First-principles data

Ag/Pd(100) system at a growth temperature of 250 K and a deposition flux of 0.2 monolayers/s by PBE => total barrier for downward step crossing 0.468 eV